First-principles data

Task: estimate the r²SCAN+rVV10 result for a freestanding AlN thin film with (0001) orientation and 2 cation layers derived from the wurtzite structure (P63mc) (2×2 periodicity, ion pairs adsorbed at 3 per 33 Å², OH⁻ on the positive side and H⁺ on the negative side) (remark: not checked against measurements; it may have no barrier to the lower form; only metastable).
Answer: mean cation–N bond length for 3-coordinate N on the negatively polarized surface 1.81 Å, avg. N Bader charge (bound to 3 cations, negative polar face) -2.36 e, average cation–NH bond length for 3-fold coordinated NH on the negative polar surface 1.91 Å and mean q_Bader of NH bound to 3 cations (P− surface) -1.63 e